Simulation summary

r2SCAN-D4//PBE0-D3(BJ) predicts that the gas-phase reaction [Ca(OtBu)2]2 → 2 Ca(OtBu)2 (remark: not checked against measurements) has a Δ_dissH(298 K) of 263.0 kJ mol⁻¹.
r2SCAN-D4//PBE0-D3(BJ) predicts that the gas-phase reaction [Zr(NCO)4]2 → 2 Zr(NCO)4 (remark: not checked against measurements) has a Δ_dissH(298 K) of 92.9 kJ mol⁻¹.
CCSD(T)//PBE0-D3(BJ) predicts that the gas-phase reaction [SnI4]2 → 2 SnI4 (remark: the dimer is a loose pair) has a Δ_dissH(298 K) of 20.9 kJ mol⁻¹.
PBE0-D3(BJ) gives the gas-phase reaction Mo2O4F4 → 2 MoO2F2 (remark: not checked against measurements) an enthalpy change of dissociation at 298 K of 38.6 kJ mol⁻¹ and a ΔS at 298 K and 1 bar of 156 J/(mol K).
ωB97M(2)//PBE0-D3(BJ) predicts that the gas-phase reaction [Sn(NEtMe)2]2 → 2 Sn(NEtMe)2 (remark: not checked against measurements) has a Δ_dissH(298 K) of 131.5 kJ mol⁻¹.
CCSD(T)//PBE0-D3(BJ) predicts that the gas-phase reaction [ZnClBr]2 → 2 ZnClBr (remark: not checked against measurements) has a Δ_dissH(298 K) of 90.6 kJ mol⁻¹.
PBE0-D3(BJ) predicts that the gas-phase reaction [Sc(NEtMe)3]2 → 2 Sc(NEtMe)3 (remark: not checked against measurements) has a Δ_dissH(298 K) of 246.7 kJ mol⁻¹ and a reaction entropy change at 298 K, 1 bar of 223 J/(mol K).
ωB97M(2)//PBE0-D3(BJ) gives the gas-phase reaction [InMe2(OH)]2 → 2 InMe2(OH) (remark: not checked against measurements) a Δ_dissH(298 K) of 201.7 kJ mol⁻¹.
CCSD(T)//PBE0-D3(BJ) predicts that the gas-phase reaction [BMe2I]2 → 2 BMe2I (remark: not checked against measurements) has a Δ_dissH(298 K) of 12.7 kJ mol⁻¹.
r2SCAN-D4//PBE0-D3(BJ) predicts that the gas-phase reaction [HfI4]2 → 2 HfI4 (remark: not checked against measurements) has a Δ_dissH(298 K) of 2.6 kJ mol⁻¹.
PBE0-D3(BJ) gives the gas-phase reaction [BHCl2]2 → 2 BHCl2 (remark: not checked against measurements) a Δ_dissH(298 K) of 29.5 kJ mol⁻¹ and a reaction entropy change at 298 K, 1 bar of 183 J/(mol K).
r2SCAN-D4//PBE0-D3(BJ) predicts that the gas-phase reaction [LiH]2 → 2 LiH (remark: not checked against measurements) has a Δ_dissH(298 K) of 194.7 kJ mol⁻¹.
PBE0-D3(BJ) gives the gas-phase reaction [CuI]2 → 2 CuI (remark: not checked against measurements) a Δ_dissH(298 K) of 227.4 kJ mol⁻¹ and a reaction entropy change at 298 K, 1 bar of 144 J/(mol K).
PBE0-D3(BJ) predicts that the gas-phase reaction [Sn(NH2)2]2 → 2 Sn(NH2)2 (remark: not checked against measurements) has a Δ_dissH(298 K) of 139.9 kJ mol⁻¹ and a reaction entropy change at 298 K, 1 bar of 195 J/(mol K).
ωB97M-V//PBE0-D3(BJ) predicts that the gas-phase reaction [LaF3]2 → 2 LaF3 (remark: not checked against measurements) has a Δ_dissH(298 K) of 216.6 kJ mol⁻¹, a Gibbs free energy of reaction at 298 K and 1 bar of 165 kJ mol⁻¹, a Gibbs free energy of reaction at 500 K and 1 bar of 127 kJ mol⁻¹ and a Gibbs free energy of reaction at 700 K and 1 bar of 90 kJ mol⁻¹.
PBE0-D3(BJ) gives the gas-phase reaction [MgF2]2 → 2 MgF2 (remark: not checked against measurements) a Δ_dissH(298 K) of 247.3 kJ mol⁻¹ and a reaction entropy change at 298 K, 1 bar of 140 J/(mol K).
optB88-vdW//PBE0-D3(BJ) predicts that the gas-phase reaction Ni2Cl4 → 2 NiCl2 (remark: not checked against measurements; a ground state's spin is unsure) has an enthalpy change of dissociation at 298 K of 98.1 kJ mol⁻¹.
ωB97M(2)//PBE0-D3(BJ) predicts that the gas-phase reaction [Zn(NH2)2]2 → 2 Zn(NH2)2 (remark: not checked against measurements) has a Δ_dissH(298 K) of 141.3 kJ mol⁻¹.
PBE0-D3(BJ) gives the gas-phase reaction [Cd(OiPr)2]2 → 2 Cd(OiPr)2 (remark: not checked against measurements) a Δ_dissH(298 K) of 148.1 kJ mol⁻¹ and a reaction entropy change at 298 K, 1 bar of 191 J/(mol K).
ωB97M-V//PBE0-D3(BJ) predicts that the gas-phase reaction [In(NEt2)3]2 → 2 In(NEt2)3 (remark: not checked against measurements) has a Δ_dissH(298 K) of 190.2 kJ mol⁻¹, a Gibbs free energy of reaction at 298 K and 1 bar of 108 kJ mol⁻¹, a Gibbs free energy of reaction at 500 K and 1 bar of 56 kJ mol⁻¹ and a Gibbs free energy of reaction at 700 K and 1 bar of 6 kJ mol⁻¹.
CCSD(T)//PBE0-D3(BJ) gives the gas-phase reaction [RuCp(CO)2]2 → 2 RuCp(CO)2 (remark: not checked against measurements) a Δ_dissH(298 K) of 231.9 kJ mol⁻¹.
ωB97M(2)//PBE0-D3(BJ) predicts that the gas-phase reaction [ZrCl4]2 → 2 ZrCl4 (remark: not checked against measurements) has a Δ_dissH(298 K) of 45.4 kJ mol⁻¹.
r2SCAN-D4//PBE0-D3(BJ) gives the gas-phase reaction Nb2(CH3O)10 → 2 Nb(CH3O)5 (remark: not checked against measurements) an enthalpy change of dissociation at 298 K of 134.6 kJ mol⁻¹.
PBE0-D3(BJ) gives the gas-phase reaction [Mo(NMe2)5]2 → 2 Mo(NMe2)5 (remark: not checked against measurements; a ground state's spin is unsure; the dimer is a loose pair) a Δ_dissH(298 K) of 32.2 kJ mol⁻¹ and a reaction entropy change at 298 K, 1 bar of 199 J/(mol K).